Calculated properties

Formula; Case; Functional; Remark; Core-level Ga 2p3/2 binding-energy shift (relative to the substrate's own line) [eV]
InGaZnO4 (amorphous, 6.9 surface OH per nm²); "surface Ga atom (bonded to 3 O, and to Cl of the adsorbate; 1.1 Å below the adsorbate-free surface's top heavy atom) beside reacted SiH2Cl2 (split into ClH2Si (on O) and Cl (on Ga)), coverage 0.86 per nm²"; HSE06 ΔSCF on r²SCAN+rVV10 geometries; "its lab check passed, but had no case like this; one small patch, and a learned potential made the glass; the surface is metastable, as it has a lower form; other products may be lower"; 0.71